Simulation summary

## O vacancy decorated with 2 H atoms near the amorphous Al2O3/amorphous InGa3Zn2O8 interface, in the amorphous Al2O3, 0.7 Å away from interface 1
HISS results
remark: one site in one model; a metastable level in HSE06; includes a wider rearrangement of the stack; the same calculation in HSE06 missed its lab check
Et − Ev (+1/0), a-InGa3Zn2O8: 2.03 eV

## O vacancy decorated with 2 H atoms near the amorphous HfO2/amorphous InGa3Zn2O8 interface, in the amorphous HfO2, 2.0 Å away from interface 1
r²SCAN results
remark: one site in one model; one charge is only metastable; the same calculation in HSE06 missed its lab check
Et − Ev (+2/0), a-InGa3Zn2O8: 2.83 eV